Formula  System  Functional  Remark  ¹⁷O quadrupole coupling constant [MHz]  Atomic spin population (Voronoi partitioning) [electrons]
α-quartz SiO2  tin-vacancy pair (Sn(Si)–V(O)), charge -1, spin 1/2, about C1 symmetry, nucleus: O with 1 Si at 1.58 Å and 1 Sn at 2.02 Å, 2.02 Å from the atom with the most spin  r²SCAN on HSE06 geometries  -  -4.16  0.026
monoclinic HfO2  copper replacing hafnium, charge +1, spin 1, about C1 symmetry, nucleus: O with 2 Hf at 2.06 to 2.09 Å and 1 O at 2.30 Å, 2.71 Å from the atom with the most spin  r²SCAN on HSE06 geometries  a lower, rearranged state exists; the ground state is unsure  -11.3  0.699